DFT results

We ran r2SCAN on Cu2HgBr4 (I-42m) and found that its volume per atom is 28 A^3/atom. We ran PBEsol on TaSbO5 (I4mm) (at 10 gigapascals) and found that its volume per atom is 17 A^3/atom.